| Compound | System | Method | Remark | Quadrupole coupling C_Q of ¹⁷O [MHz] | Field-gradient asymmetry η |
|---|---|---|---|---|---|
| InGaZnO4 (amorphous) | O atom (bonded to 1 In and 3 Zn; to 1 In and 2 Zn without the defect; 3.10 Å from the defect) at an O vacancy (charge +2; the missing O was bonded to 1 In and 2 Ga; nearest metals In at 2.1 Å, Ga at 2.6 Å, Ga at 2.7 Å, Ga at 2.8 Å and Zn at 3.0 Å) | r2SCAN meta-GGA | such values missed their lab check; a learned potential made the glass; includes a lasting rearrangement of the glass | -3.86 | 0.73 |